First-principles data

When a (110)-oriented surface of W2IrRh in P4/mmm (5.8 Å thick layer) is calculated with r2SCAN+SOC, the electron work function is 4.68 eV.

When a (100)-oriented surface of V2WCr3 in Cmmm (4.1 Å thick layer) is calculated with r²SCAN, the electron work function is 4.72 eV.

When a (110)-oriented surface of ruthenium monoboride (RuB) in I41md (5.0 Å thick layer) is calculated with PBEsol, the electron work function is 4.75 eV.

When a (100)-oriented surface of LaFeIrSi2 in I-4m2 (6.1 Å thick layer) is calculated with r²SCAN, the electron work function is 3.77 eV.